First-principles data

LaRuRhAs2 [I-4m2], neutral La-on-Ru antisite, 25-atom cell, from the pure elements by r²SCAN → E$_{f}$ 0.9 eV